Simulation summary

When Mg2In2O5 (P63/mmc, #194) is calculated with PBEsol+D3 (remark: doubtful: it includes the strain energy of another functional's geometry), the formation energy is -2.21 eV atom⁻¹. We ran OFR2 on InB4P2As3 (Imm2, #44) and found that its formation energy is -0.05 eV atom⁻¹. We ran DFT (PBEsol) on RbSiO (I4/mmm, #139) and found that its formation energy is -0.96 eV atom⁻¹. When NaLi2Ba3SbBi2 (Cm, #8) is calculated with SevenNet-l3i5 (machine-learned potential), the formation energy is -0.83 eV atom⁻¹. We ran PET-OMat-S (machine-learned potential) on Co3Pd2Si5 (P4/mmm, #123) and found that its formation energy is -0.33 eV atom⁻¹. We ran SevenNet-0 (machine-learned potential) on NbMn8Co3 (P3m1, #156) and found that its formation energy is 0.05 eV atom⁻¹. We ran DFT (r2SCAN) on Tl2SnF6 (Fm-3m, #225) and found that its formation energy is -2.43 eV atom⁻¹. We ran PET-OMat-S (machine-learned potential) on RhNi3Ag2 (Amm2, #38) and found that its formation energy is 0.24 eV atom⁻¹. When Zr2NiGa (P4/mmm) is calculated with DFT (r2SCAN), the formation energy is -0.44 eV atom⁻¹. We ran DFT-LDA on SiCN2 (Pmn21, #31) (remark: doubtful: it includes the strain energy of another functional's geometry) and found that its formation energy is -0.26 eV atom⁻¹. When PtNi15 (P-6m2, #187) is calculated with DFT (PBEsol), the formation energy is 0.02 eV atom⁻¹. When Zr2V2PtSe10 (P3m1) is calculated with r2SCAN+rVV10, the formation energy is -1.02 eV atom⁻¹. We ran DFT (r2SCAN) on Ta6GaAl (P-6m2) and found that its formation energy is -0.03 eV atom⁻¹. When C12H8AgN5Te3 (C2) is calculated with HSE06+D3(BJ) (remark: doubtful: it includes the strain energy of another functional's geometry), the formation energy is 0.21 eV atom⁻¹. When Fe2ZnAl (I4/mmm, #139) (FM state) is calculated with WC (remark: doubtful: it includes the strain energy of another functional's geometry), the formation energy is -0.14 eV atom⁻¹. We ran hybrid DFT (HSE06) on ScIn3S6 (R32, #155) (ordered, space group R32, 50% unlike pairs) and found that its formation energy is -0.98 eV atom⁻¹. When CoNiCu3 (Imm2) is calculated with SevenNet-l3i5 (machine-learned potential), the formation energy is 0.03 eV atom⁻¹. When Sc4AsTe4 (I4/m, #87) is calculated with revTPSS (remark: doubtful: it includes the strain energy of another functional's geometry), the formation energy is -1.26 eV atom⁻¹. We ran DFT-LDA on C12H18Cd2Cl4N6S2 (P-1) (remark: doubtful: it includes the strain energy of another functional's geometry) and found that its formation energy is -0.33 eV atom⁻¹. When CrSn2O6 (P42/mnm, #136) is calculated with DFT (r2SCAN), the formation energy is -1.92 eV atom⁻¹. We ran PET-OMat-S (machine-learned potential) on ordered SnSe0.75Te0.25 (Cmmm, #65) and found that its formation energy is -0.39 eV atom⁻¹. When HfSnPtSe6 (R3, #146) is calculated with TM (remark: doubtful: it includes the strain energy of another functional's geometry), the formation energy is -0.67 eV atom⁻¹. We ran vdW-DF2 on Sc4Ir3 (R-3m, #166) (remark: doubtful: it includes the strain energy of another functional's geometry) and found that its formation energy is -1.04 eV atom⁻¹. We ran PET-OMAD-S (machine-learned potential) on AgIn (P4mm) (started as Cmm2) and found that its formation energy is 0.01 eV atom⁻¹. We ran LAK on PbPtN (P42/mmc) and found that its formation energy is 0.20 eV atom⁻¹. We ran DFT (PBEsol) on Co2Ag2CuRh (C2/m, #12) and found that its formation energy is 0.30 eV atom⁻¹. We ran DFT (PBEsol) on ScTiTaO6 (P-31c, #163) and found that its formation energy is -3.19 eV atom⁻¹. Experimentally, PbS (Fm-3m) has a formation enthalpy of -100 kJ/mol (298 K). When PbS (I4/mmm, #139) is calculated with PET-MAD-S 1.6 (machine-learned potential) (remark: doubtful: it includes the strain energy of another functional's geometry), the formation energy is -0.65 eV atom⁻¹. When Ba2SrO3 (C2/m, #12) (atomic ordering with C2 symmetry) is calculated with DFT (r2SCAN), the formation energy is -2.86 eV atom⁻¹. When Ag2TiSSe2 (Cmc21, #36) is calculated with DFT (r2SCAN), the formation energy is -0.70 eV atom⁻¹. When Y2Rh6Al3B (P-6m2, #187) is calculated with DFT (r2SCAN), the formation energy is -0.87 eV atom⁻¹. We ran MACE-MPA-0 (machine-learned potential) on Ti4CdAu (Pmmn, #59) and found that its formation energy is -0.20 eV atom⁻¹.